- amorphous HfO2 with 6.7 OH groups/nm², F atom (bonded to W) of intact adsorbed WF6, surface coverage 0.84 nm⁻²: r²SCAN+rVV10 (remark: one small patch, and a learned potential made the glass; partly dissociated, with a bond stretched by over 18%; a bond of the surface opens) bonded F–W distance 1.93 Å, vertical position with respect to the top non-H surface atom prior to adsorption -0.9 Å
- bare (100) face of TiN, F atom (bonded to W, and to Ti of the surface; one of 4 alike) of intact adsorbed WF6, surface coverage 0.86 nm⁻²: r²SCAN+rVV10 bonded F–W distance 2.03 Å, r(F_ads–Ti_surf) 2.07 Å, vertical position with respect to the top non-H surface atom prior to adsorption 2.0 Å
- amorphous InGaZnO4 with 6.9 OH per nm², F atom (in F5W; bonded to W; accepting an H bond from O; one of 4 alike) of the adsorbed product of the step O-H* + WF6 → O-WF5* + HF, coverage 0.86 per nm²: r²SCAN+rVV10 (remark: one small patch, and a learned potential made the glass; the surface is metastable, as it has a lower form; the product may have lower forms) bonded F–W distance 1.91 Å, H···A contact length of the accepted hydrogen bond (D = O) 1.98 Å, vertical position with respect to the top non-H surface atom prior to adsorption 0.5 Å
- hydroxylated wurtzite ZnO(0001), with 5.6 bridging OH per nm², F atom (in F5W; bonded to W; one of 4 alike) of the adsorbed product of the step O-H* + WF6 → O-WF5* + HF, coverage 0.92 per nm²: r²SCAN+rVV10 (remark: the slab has an unscreened polarization field; the product may have lower forms) bonded F–W distance 1.89 Å, vertical position with respect to the top non-H surface atom prior to adsorption 2.7 Å
- bare Ir(111), F atom (in F4W; bonded to W; one of 4 alike) of the adsorbed product of the step WF5* → WF4* + F* (earlier: WF6 dissociates at its bond to F), coverage 0.98 per nm²: r²SCAN+rVV10 (remark: the product may have lower forms) bonded F–W distance 1.86 Å, vertical position with respect to the top non-H surface atom prior to adsorption 3.0 Å